Simulation summary

Q: What does DD-RSH-CAM give for a Cd-for-Al substitution in ordered Ga0.75Al0.25P (P-43m) (alloy with an ordered atomic arrangement) (remark: this charge state isn't settled)?
A: The distance from the Cd atom to its nearest neighbour, P (charge +1) is 2.48 Å, the displacement of the Cd atom from the lattice site (charge +1) is 0.05 Å, the distance from the Cd atom to its nearest neighbour, P (charge 0) is 2.49 Å, the displacement of the Cd atom from the lattice site (charge 0) is 0.04 Å, the distance from the Cd atom to its nearest neighbour, P (charge -1) is 2.50 Å and the displacement of the Cd atom from the lattice site (charge -1) is 0.00 Å.